DFT results

Sr4CrV3O12 [Cmmm, orthorhombic]
functional: derived from Berry phases for the Born charges (r2SCAN+U)
largest principal value of Z*(V): 11.17 e

ziesite (copper divanadate)
functional: derived from Berry phases for the Born charges (r2SCAN+U)
largest principal value of Z*(V): 4.72 e

MgV2O4 [I4_1/a, tetragonal]
functional: derived from Berry phases for the Born charges (r2SCAN+U)
largest principal value of Z*(V): 4.92 e